Calculated properties

Compound & Theory & Separation between the metal and substrate slabs [angstrom] \\
\hline
Na (110)/baddeleyite-type HfO$_{2}$ (111) stack & r2SCAN+rVV10 & 1.91 \\
Re (0001)/LaAlO$_{3}$ (10$\bar{1}$4) stack & r2SCAN+rVV10 & 1.78 \\
Pt$_{3}$Sn (111)/polar orthorhombic hafnia-type ZrO$_{2}$ (210) stack & r2SCAN+rVV10 & 2.07 \\
Pd (111)/tetragonal zirconia-type ZrO$_{2}$ (001) stack & r2SCAN+rVV10 & 1.94 \\
Pt (111)/SrO (110) stack & r2SCAN+rVV10 & 2.35 \\
Pd(001) on Ca-ended CaSnO3(010) (orthorhombic perovskite structure) & r2SCAN+rVV10 & 2.31 \\
Rh(001) on In2O3(110) (bixbyite structure) & r2SCAN+rVV10 & 1.57 \\
Nb(110) on MgO(110) (rock salt structure) & r2SCAN+rVV10 & 2.19 \\
Cu(001) on ZrO2(001) (tetragonal zirconia structure) & r2SCAN+rVV10 & 1.79 \\
Ag(111) on LaAlO3(11−20) (rhombohedral perovskite structure) & r2SCAN+rVV10 & 2.24 \\
Co (0001)/Hf-ended SrHfO$_{3}$ (101) stack & r2SCAN+rVV10 & 2.22 \\
Ru (0001)/BaSO$_{4}$ (001) stack & r2SCAN+rVV10 & 2.35 \\
CuAu (101)/Sb$_{2}$O$_{3}$ (100) stack & r2SCAN+rVV10 & 2.30 \\
Pt (111)/LaAlO$_{3}$ (11$\bar{2}$0) stack & r2SCAN+rVV10 & 1.98 \\
Ru (0001)/HfGeO$_{4}$ (001) stack & r2SCAN+rVV10 & 1.49 \\
Ag (001)/Mo$_{2}$C (101) stack & r2SCAN+rVV10 & 1.90 \\